DFT results

We ran PBEsol+DMFT on Co2IrNi3Ga2 (P-4m2) and found that its largest lasting moment of a d shell in the paramagnet is 1.005 μB, its largest instantaneous moment of a d shell is 1.649 μB and its mass enhancement of the quasiparticles is 2.173.
When Ba2VO3 (C2/m) is calculated with PBEsol+DMFT, the largest lasting moment of a d shell in the paramagnet is 2.911 μB and the largest instantaneous moment of a d shell is 3.001 μB.